First-principles data

According to r2SCAN meta-GGA, monoclinic Ga1 In1 Se2 Te2 Zn1 (C2) has a lowest zone-center optical phonon frequency (negative if imaginary) of 58.55 cm⁻¹.